DFT results

* WNi4 (I4/m): PBE bulk elastic modulus 236 GPa
* Pd-Pt-Cu compound PdPtCu (R3m): r2SCAN bulk elastic modulus 206 GPa
* Ca3AlN3 (Cmcm), no spin: r2SCAN bulk elastic modulus 91 GPa
* niobium nickel germanide NbNiGe (Pnma): r2SCAN bulk elastic modulus 204 GPa